Calculated properties

According to DFT-r2SCAN, La<sub>6</sub>Ge<sub>3</sub>N<sub>2</sub> (space group I4/mmm) has a surface energy of the most stable (001) termination of 0.539 J m-2 and a work function of the most stable (001) termination of 2.51 eV.

At the r2SCAN+rVV10 level, Hg<sub>2</sub>SnSiP<sub>4</sub> (space group I-4) (face: (0 0 1)) shows a surface energy of the most stable (001) termination of 0.72 J m-2.

According to r2SCAN+rVV10, K2NiF4-type Sr<sub>2</sub>ZrO<sub>4</sub> has a surface energy of the most stable (001) termination of 1.085 J m-2.

According to r2SCAN+rVV10, Sc<sub>5</sub>SbTe<sub>4</sub> (space group I4/m) (face: (0 0 1)) has a surface energy of the most stable (001) termination of 0.56 J m-2.

According to DFT-r2SCAN, YCo<sub>3</sub>Ni<sub>2</sub> (space group P6/mmm) (face: (0 0 1)) has a surface energy of the most stable (001) termination of 1.30 J m-2 and a work function of the most stable (001) termination of 2.39 eV.

At the r2SCAN+rVV10 level, SrIn<sub>2</sub>Bi<sub>2</sub> (space group P6<sub>3</sub>/mmc) (face: (0 0 1)) shows a surface energy of the most stable (001) termination of 0.42 J m-2 and a work function of the most stable (001) termination of 4.29 eV.

At the DFT-r2SCAN level, Sc<sub>4</sub>GeS<sub>3</sub> (space group I4/mmm) (face: (0 0 1)) shows a surface energy of the most stable (001) termination of 0.70 J m-2.

At the DFT-r2SCAN level, CaYCu<sub>4</sub>Si<sub>4</sub> (space group P4/mmm) (face: (0 0 1)) shows a surface energy of the most stable (001) termination of 0.93 J m-2 and a work function of the most stable (001) termination of 2.61 eV.

According to r2SCAN+rVV10, chalcopyrite silver aluminum telluride has a surface energy of the most stable (001) termination of 0.502 J m-2.

According to DFT-PBEsol, LaPdCuGa<sub>2</sub> (space group P4/nmm) (face: (0 0 1)) has a surface energy of the most stable (001) termination of 0.84 J m-2 and a work function of the most stable (001) termination of 2.22 eV.

At the DFT-r2SCAN level, SrPd<sub>2</sub>In (space group P6<sub>3</sub>/mmc) (face: (0 0 1)) shows a surface energy of the most stable (001) termination of 0.44 J m-2 and a work function of the most stable (001) termination of 2.49 eV.

According to r2SCAN+rVV10, scheelite-type scandium vanadate has a surface energy of the most stable (001) termination of 0.921 J m-2.